Simulation summary

hexagonal Pd2Ge (P-62m), ε_biax = -2% in the (0001) plane
functional: r²SCAN
volume: 14.9 Å³/atom

Na2MnGeS4 (I-4)
functional: DFT-LDA
maximum atom-resolved spin moment: 4.004 Bohr magnetons

SrThCl6 (R-3), strained +1.5% in shear between [11-20] and [0001]
functional: r2SCAN+D4
theoretical E_g (direct): 5.209 eV

HgZn3SeTe3 (R3m)
functional: Stillinger-Weber (force field)
remark: without LO-TO splitting
highest phonon wavenumber at q = 0 (without LO–TO splitting): 302 cm⁻¹

AlGa2B2P5 (R3m), at 1.5 GPa
functional: GGA-PBEsol
volume: 16.4 Å³/atom

Ag2AlGaS4 (I-4)
functional: AM05
formation energy from the elements: -0.58 eV atom⁻¹

Al3BP3As (Pmm2), -1% biaxial strain in the (001) plane
functional: r²SCAN
energy difference ΔE with respect to the unstrained lattice: 1.969 meV per atom
mean in-plane stress (negative in compression): -1.699 GPa

TaMo3Au2 (Amm2)
functional: HSE
formation energy from the elements: 0.11 eV atom⁻¹

BaHfBi2 (R-3m), ε_biax = -2% in the (0001) plane
functional: r2SCAN+SOC
D(E) averaged from about 0.2 eV below to about 0.2 eV above E_F: 0.229 states/eV per atom
Fermi velocity averaged over the Fermi surface: 5.773 10⁵ m/s
energy difference ΔE with respect to the unstrained lattice: 6.412 meV per atom
mean in-plane stress (negative in compression): -1.499 GPa

Ba4PtP (P2/m), ε_biax = +1% in the (010) plane
functional: HSE
D(E) averaged from about 0.2 eV below to about 0.2 eV above E_F: 0.528 states/eV per atom

Ca2Pd4SiGeSb2 (Amm2), fixed Ca2Pd4SiGeAs2 cell
functional: r²SCAN
minimum optical phonon frequency ω_min at the Γ point (imaginary modes negative): 55.80 cm⁻¹

Zr2VN3 (C2/m)
functional: r²SCAN
volume: 11.3 Å³/atom

KSr2Ca3 (P4/mmm)
functional: GGA-PBEsol
theoretical energy band gap: 0.00 eV

Na2YAgBr6 (R3)
functional: r²SCAN
static k value: 6.5

CdHg2MnS4 (Cm)
functional: HSE
remark: not the ground state
theoretical energy band gap: 1.08 eV

half-Heusler VCoSn (F-43m)
functional: DFT-LDA
remark: without LO-TO splitting
highest phonon wavenumber at q = 0 (without LO–TO splitting): 275 cm⁻¹

Hf5Ni3 (P4/mmm)
functional: GGA-PBEsol
D(E) averaged from about 0.2 eV below to about 0.2 eV above E_F: 0.905 states/eV per atom

B1 InN
functional: HSE
remark: doubtful
theoretical energy band gap: 1.06 eV
experiment: InN (P63mc): band gap = 0.7 eV (approximate)

delta′-NbN
functional: r2SCAN+SOC
D(E) averaged from about 0.4 eV below to about 0.4 eV above E_F: 0.193 states/eV per atom

HfAg2 (P4/nmm)
functional: HSE
remark: without LO-TO splitting
highest phonon wavenumber at q = 0 (without LO–TO splitting): 165 cm⁻¹

LiZrIrSn (F-43m)
functional: TM
effective mass of electrons: 0.56 mₑ

Rh2CuGa (Fm-3m)
functional: GGA-PBEsol
remark: without LO-TO splitting
highest phonon wavenumber at q = 0 (without LO–TO splitting): 238 cm⁻¹

Au3Cu (P6_3/mmc)
functional: HSE
D(E) averaged from about 0.2 eV below to about 0.2 eV above E_F: 0.267 states/eV per atom

Pb5HgTe6 (C2/m)
functional: PET-MAD-S 1.6 (machine-learned potential)
B_0: 38 GPa